Calculated properties

Compound & System & Method & Basal-plane static dielectric constant at fixed strain & c-axis static dielectric constant, strain-clamped \\
\hline
wurtzite AlN with As on 8.33% of the anion sites & stress-free, Al48N44As4 cell & r2SCAN & 8.62 & 10.81 \\
B and Gd co-doped wurtzite AlN (12.5% and 12.5% of cation sites, respectively) & zero stress, one Al36B6Gd6N48 special quasirandom structure (SQS) & r2SCAN & 10.14 & 11.22 \\